Calculated properties

[WF2(OH)3(H2O)]− in water, octahedral, triplet
functional: B3LYP-D4/C-PCM with 12 explicit outer waters
mean bond length ⟨W–F⟩: 2.058 angstrom
mean W–O(hydroxido) bond length: 1.986 angstrom
mean tungsten–oxygen distance for inner-sphere water ligands: 2.247 angstrom
number of hydrogen bonds donated to outer-sphere water molecules: 4
H-bond count with outer waters (solute as acceptor): 7